{"compound": "TiMnCo2Pt2Al2", "space_group": "P-4m2", "method": "r2SCAN", "ρ × λ (worst axis) [×10⁻¹⁶ Ω m²]": 24.3, "degree of spin polarization of the current [%]": 100}